First-principles data

## the reaction Ir(acac)* + H* → Ir* + Hacac* on Ir(211), Hacac: acetylacetone (enol), acac: acetylacetonate
RPBE//rev-vdW-DF2 results
remark: the saddle is only one stage's, and another may be higher; DFT didn't follow the whole path
activation barrier from the separately adsorbed reactants: 1.54 eV